[r²SCAN] cubic AuCu (Pm-3m, cubic), -2.4% isotropic strain within the (001) plane: D_calc = 14.82 g/cm^3, average nearest-neighbor distance = 2.670 Å, shortest Au–neighbor distance in the first coordination shell = 2.670 Å, first-shell Au bond distance (max.) = 2.670 Å, ε_zz (z normal to the (001) plane) = 5.523 % [measured: unstrained AuCu (tetra-auricupride, P4/mmm): density 15.03 g/cm³]
[HSE06+D3] hexagonal CuCN (P6mm, hexagonal), at the lattice parameters of AuCN: orientationally averaged effective hole mass (harmonic average) = 2.171 m0, median energy of optical excitations = 8.263 eV
[PBEsol+SOC] B2 RuAl (Pm-3m, cubic), -0.8% isotropic strain within the (110) plane: D(E) averaged from about 0.2 eV below to about 0.2 eV above E_F = 0.760 states/eV per atom, average band velocity magnitude at E_F = 5.661 10⁵ m/s
[HSE06] orthorhombic MnFe8Pd2Ni (Pmm2, orthorhombic), ε_[001] = +1.2%, uniaxial: computed band gap = 0.00 eV
[PET-OMAD-S (machine-learned potential)] orthorhombic NiAl3 (Pmmm, orthorhombic), -1.6% isotropic strain within the (001) plane: mean atomic volume = 13.6 Å3/atom
[r²SCAN] tetragonal V3Fe2 (P4/mmm, tetragonal) (remark: doubtful: it includes the strain energy of another functional's geometry): formation energy = -0.02 eV/atom
[r²SCAN] orthorhombic Ru4Cu (Immm, orthorhombic), +1.2% isotropic strain within the (001) plane: D(E) averaged from about 0.2 eV below to about 0.2 eV above E_F = 1.043 states/eV per atom, strain energy = 6.681 meV/atom, mean in-plane stress (negative in compression) = 6.527 GPa
[PBEsol+DMFT] rhombohedral MnIn2SnO6 (R3, rhombohedral), +3% (10-10) biaxial strain, out-of-plane dimension fixed: maximum PM-phase persistent d-shell moment = 4.867 μ_B, largest instantaneous d-shell magnetic moment = 4.880 μ_B
[r²SCAN] V3MnGa2C2 (P3m1): magnetization M = 0.34 μ_B/atom
[SevenNet-0 (machine-learned potential)] orthorhombic Ti5Cr (Cmmm, orthorhombic): mean atomic volume = 16.2 Å3/atom
[PET-OMat-S+D3(BJ) (machine-learned potential)] NS2 (P-1), at 4.5 GPa: bulk modulus = 58 GPa
[HSE06] monoclinic Au2ZnSiS3Te (Cm, monoclinic), at the lattice parameters of Au2CdSiS3Te: computed band gap = 1.00 eV